Calculated properties

When Mo(C6H6)2 on NH/Mo(321) at a precoverage of 10.8 NH/nm² (1.67 nm² cell) is calculated with rev-vdW-DF2 (remark: this method missed its lab check on clean surfaces; an adsorbed state may be short-lived; it may split as it lands; an adsorbate's ring lies on the surface, and has nearly left its metal; it binds differently on the clean surface), the change in adsorbate binding energy from the clean surface (positive = weakened, negative = strengthened) is 4.73 eV.